Crystal, Case, Functional, Remark, Quadrupole coupling C_Q of ¹⁷O [MHz]
non-crystalline In-Zn oxide of metal composition In:Zn = 2:1, "O atom (bonded to 3 In and 1 Zn; 2.66 Å from the defect) at an O vacancy holding one H (charge +1; as H on metal; the missing O was bonded to 4 In; nearest metals In at 1.9 Å, In at 2.1 Å, In at 2.4 Å, In at 2.6 Å and In at 3.3 Å)", HSE06 on r2SCAN geometries, "such values missed their lab check; a learned potential made the glass; the sign means little, as η is near 1", -2.56
non-crystalline Ga-Zn oxide of metal composition Ga:Zn = 1:1, "O atom (bonded to 4 Zn; 3.20 Å from the defect) at an O vacancy with one H 4.0 Å away (charge -1; as H on metal; the missing O was bonded to 2 Ga and 2 Zn; the metals nearest to the vacant site are Ga at 1.3 Å, Zn at 1.8 Å, Zn at 2.1 Å, Zn at 3.2 Å and Zn at 3.4 Å)", LAK on r2SCAN geometries, such values missed their lab check; a learned potential made the glass; metals trap two of the electrons, 0.91